DFT results

HSE06@PBE run on CuPt-ordered InGaP2 in R3m, (11-20) surface, 4.1 Å film finished: computed band gap Eg = 2.61 eV [experiment: bulk Ga0.5In0.5P (CuPt-ordered, R3m): band gap = 1.85 eV (298 K, ordered alloy, smallest gap observed)]
GGA-PBEsol run on tetragonal Ti₂HfCN₂ in I4/mmm, #139, (110) slab, 8.8 Å thin film finished: electronic DOS in a window of about ±0.2 eV centered on the Fermi energy = 0.298 states/eV per atom
HSE06 run on alpha-cristobalite SiO₂, (001) slab, 7.1 Å thin film finished: valence band maximum below the vacuum level = 9.34 eV [experiment: SiO2 (amorphous): ionisation energy = 9.4 eV]
GGA-PBE run on orthorhombic Cu₂GeSe₃, (100) slab, 10.1 Å thin film finished: electron affinity (EA) = 4.96 eV
LAK run on orthorhombic Ba₂SrHf₂TiO₉ in Cmmm, #65 (remark: doubtful: it includes the strain energy of another functional's geometry) finished: energy relative to the composition-weighted average of Ba₂SrTi₃O₉ and Ba₂SrHf₃O₉ in their Cmmm forms = 4.392 meV/atom
HSE06@PBE run on monoclinic BiSbTe₃ in P2/m, #10 finished: computed band gap Eg = 0.58 eV
PBE0@PBE run on monoclinic ordered In₀.₈Ga₀.₂P in Cm, #8, neutral Ga_{In} (site 3 of 4), supercell size: 30 atoms finished: computed widest DOS gap near the Fermi level EF = 1.714 eV, computed energy of the lowest unoccupied state relative to the highest occupied state = 1.714 eV [experiment: undoped In0.8Ga0.2P (alloy, F-43m): band gap = 1.54 eV (single crystal, 300 K, direct, absorption)]
LDA run on ZnIn2Se4 in I-4, neutral In vacancy (site 1 of 2), 35-atom cell, from the pure elements (remark: doubtful: it includes the strain energy of another functional's geometry) finished: formation energy E_f = 4.06 eV
PBE+D3(BJ) run on AgSiF6 in P-1 finished: electronic DOS in a window of about ±0.2 eV centered on the Fermi energy = 0.687 states/eV per atom
rSCAN run on ZrSeTe in R3m, sheet, 2 layers finished: valence band maximum below the vacuum level = 5.83 eV
GGA-PBE run on tetragonal ordered Sr₀.₅Ca₀.₅TiO₃ in I-42m, #121, neutral Liᵢ, 40-atom supercell, elemental reference states (remark: doubtful: it includes the strain energy of another functional's geometry) finished: formation energy E_f = 1.29 eV
MACE-MPA-0 (machine-learned potential) run on tetragonal LuNaSSe in I4₁md, #109, neutral S_{Se}, 32-atom supercell, elemental reference states finished: formation energy E_f = -0.34 eV